Simulation summary

| Formula | Space group | System | Functional | Remark | Result |
|---|---|---|---|---|---|
| CuAl₃ | C2/m | +2.4% uniaxial strain along [100] | MACE-MPA-0 (machine-learned potential) | - | cell volume per atom 15 Å³ per atom |
| Pb3SSe2 | Immm | +1.2% biaxial strain in the (001) plane | SevenNet-0 (machine-learned potential) | - | elastic strain energy 1.862 meV per atom; mean in-plane stress (negative in compression) 0.842 GPa |
| beta-LiAl | Fd-3m | +1.5% biaxial strain in the (001) plane | r2SCAN | without LO-TO splitting | highest-frequency Γ mode without LO–TO splitting 361 cm-1 |
| InGaAl2P4 | P-4m2 | - | PBE | - | theoretical density 3.399 g/cm³; mean nearest-neighbour distance 2.411 Å; unit cell dimension a 3.969 Å; c 11.24 Å; average nearest-neighbor distance at the 4-coordinate P site 2.433 Å |
| 2H-WTe₂ | P6₃/mmc | +1.5% uniaxial strain along [1-100] | rev-vdW-DF2 | - | elastic strain energy 2.195 meV per atom; axial stress under uniaxial loading (tensile positive) 1.749 GPa |
| Mn₃Co₃Sn₂ | P-4m2 | - | PBEsol | - | max. atomic spin moment ms 2.984 μB |
| hexagonal Pd₂Si | - | +2.4% uniaxial strain along [1-100] | PBEsol | - | N(E) within ~0.2 eV of EF 0.205 states/eV per atom; elastic strain energy 2.569 meV per atom; axial stress under uniaxial loading (tensile positive) 2.405 GPa |
| LaAgTi₂O₆ | P4/mmm | - | LDA | - | computed Eg 1.8 eV |